First-principles data

| crystal | case | functional | remark | core-level C 1s binding-energy shift (relative to C bonded to 2 H, C and In in gaseous InEt3) [eV] |
|---|---|---|---|---|
| SiO$_{2}$(101) (α-cristobalite, single SiOH: 4.9 nm⁻²) | C atom (bonded to 2 H, C and In; one of 3 alike) of intact adsorbed InEt3, adsorbate coverage of 0.61 per nm² | HSE06 ΔSCF on r2SCAN+rVV10 geometries | not checked against measurements | -0.55 |